DFT results

- ZnIn₂S₂TeSe (P1): optB86b-vdW (remark: doubtful: it includes the strain energy of another functional's geometry) energy of mixing from ZnIn2S2Se2 and ZnIn2S2Te2 in the P1 structure 3.120 meV/atom